DFT results

t-Hf₀.₅Zr₀.₅O₂ (101) slab in vacuum (P42/nmc, 6 cation layers), indexed on a 3.6 × 3.6 × 5.2 Å cell, Hf and Zr in alternate planes, 1×2 cell, bare, doped with 1 Si for Hf per 90 Å² cell, dopants in the middle layers; LDA on r2SCAN+rVV10 geometries (remark: not checked against measurements); energy of solution of silicon from α-cristobalite, releasing monoclinic HfO₂ 0.564 eV per Si
polar o-phase (Pca21) ZrO₂ (010) film with 6 layers of metal ions and vacuum on both sides, polar axis c, 2×1 cell, bare surfaces, 1 Si substituting for Zr per 54 Å² cell, dopants in the second cation layer; PBEsol on r2SCAN+rVV10 geometries (remark: not checked against measurements); energy of solution of silicon from α-cristobalite, releasing monoclinic ZrO₂ 0.498 eV per Si; change in vacuum-level discontinuity on dopant incorporation (surface near the dopants minus remote surface) -0.28 eV